Computed values

With HSE06, we obtain for tetragonal Ni4AuSn3 in P4/mmm a density of states within about 0.2 eV of the Fermi level of 0.292 states/eV per atom.

Calculations on tetragonal disodium sulfate (Na2SO4) in I-42m with r2SCAN0+SOC yield a calculated smallest direct gap of 7.993 eV.

Calculations on monoclinic Ba3SrAg4Se6 in Cm (under biaxial strain of -0.5% in the (100) plane) with HSE06 yield a lowest optical phonon at the zone centre (negative if imaginary) of 37.79 cm⁻¹.

Calculations on Mg2LaZn3 in P6/mmm with LDA yield a density of states within about 0.2 eV of the Fermi level of 0.436 states/eV per atom.